DFT results

formula	space group	functional	result
Ir4Ni5	I4/mmm, no. 139	r2SCAN meta-GGA	magnetisation 0.43 T; spin polarisation at Fermi level -10 %
Zn2PtSr6	P2_1/c, no. 14	r2SCAN meta-GGA	magnetisation 0.008 T; spin polarisation at Fermi level 0.0 %
UCdCsBr6	P312, no. 149	r2SCAN+U	magnetisation 0.091 T
TiU2S5	Pnma, no. 62	r2SCAN meta-GGA	magnetisation 0.44 T; spin polarisation at Fermi level 100 %